{"formula": "V8Mg2Li5NaB18F2", "sg": "P3m1", "xc": "DFT-r2SCAN", "sphericity of the equilibrium shape": 0.57}